{"formula": "TaTiGe2Si2", "sg": "F222", "xc": "hybrid DFT (HSE06)", "elastic Debye temperature [K]": 522.7}
{"formula": "ScLaZn6", "sg": "P4/mmm", "xc": "DFT (PBEsol)", "formation energy [eV per atom]": -0.24}
{"formula": "Cu2SiS2Te", "sg": "Imm2", "case": "on the lattice of Cu2GeS2Te", "xc": "hybrid DFT (HSE06)", "calculated band gap [eV]": 1.57}
{"formula": "CO2", "sg": "Cmce", "xc": "r²SCAN+D3(BJ)", "onset of strong absorption (10 per μm) [eV]": 8.411, "reflectance at 589 nm [%]": 4.676, "refractive index at 589 nm": 1.552, "extinction coefficient at 589 nm": 0.000, "refractive index at 193 nm": 1.775, "extinction coefficient at 193 nm": 0.000, "observed": "CO2 (cubic): refractive index = 1.4 (at 589 nm, solid CO2)"}
{"formula": "CSe2", "sg": "Pbcn", "case": "at 2 GPa", "xc": "r²SCAN+D3(BJ)-ATM+SOC", "volume [Å³ per atom]": 25.0}
{"formula": "Fe4Pt3Mn", "sg": "Pmmm", "xc": "MACE-MPA-0 (machine-learned potential)", "remark": "without LO-TO splitting", "highest zone-center phonon frequency [cm⁻¹]": 231}
{"formula": "ordered VSe1.5Te0.5", "sg": "P-6m2", "xc": "r²SCAN+rVV10", "net magnetic moment [μB per atom]": 0.34}
{"formula": "Heusler NbCo2Al", "sg": "Fm-3m", "xc": "PET-OMat-S (machine-learned potential)", "volume [Å³ per atom]": 13.3}
{"formula": "GaSr2P2O8F2", "sg": "P2_1/c", "case": "+0.75% biaxial strain in the (001) plane", "xc": "PET-OMAD-S+D3(BJ) (machine-learned potential)", "volume [Å³ per atom]": 12.6}
{"formula": "TiSn3Se8", "case": "sheet", "xc": "DFT (PBEsol)", "work function [eV]": 5.70}
{"formula": "SnGeSeTe", "sg": "R-3m", "case": "R-3m order with 12% unlike pairs", "xc": "DFT (PBEsol)", "density of states within about 0.4 eV of the Fermi level [states/eV per atom]": 0.118, "energy relative to the R-3m order with 25% unlike pairs [meV/atom]": 1.414}
{"formula": "Ru4AgIr2", "sg": "Imm2", "case": "at 2 GPa", "xc": "DFT (r2SCAN)", "lattice constant a [Å]": 2.706, "lattice constant b [Å]": 3.805, "lattice constant c [Å]": 19.26, "density [g/cm³]": 15.02, "mean distance to the nearest neighbour [Å]": 2.650, "shortest distance from Ag to its first shell of neighbours [Å]": 2.706}
{"formula": "C6H9BrN2Se2", "sg": "C2/c", "xc": "DD-RSH-CAM", "calculated band gap [eV]": 5.02}
{"formula": "WRu3NiSi5", "sg": "P4mm", "xc": "DFT (PBEsol)", "lowest optical phonon at the zone centre (negative if imaginary) [cm⁻¹]": 64.74}
{"formula": "CoP2", "sg": "Pa-3", "xc": "DFT-LDA", "volume [Å³ per atom]": 12.7}
{"formula": "TiSnPb2O6", "sg": "R3m", "xc": "hybrid DFT (HSE06)", "calculated band gap [eV]": 3.81}